DFT results

gaseous Ti(OtBu)4⁺, doublet, cation of: tetrakis(tert-butoxo)titanium
functional: ωB97X-D3(BJ)
Hirshfeld charge on the Ti atom: 0.63 e
least positive Hirshfeld charge on one tert-butoxo ligand: -0.02 e
most positive Hirshfeld charge on one tert-butoxo ligand: 0.41 e
Hirshfeld spin population on the Ti atom: 0.00
lowest Hirshfeld spin population on one tert-butoxo ligand: 0.00
highest Hirshfeld spin population on one tert-butoxo ligand: 0.95